Simulation summary

With r2SCAN, we obtain for Ti3Ag2In3 (space group Immm) a total magnetic moment per atom of 0.00 Bohr magnetons per atom.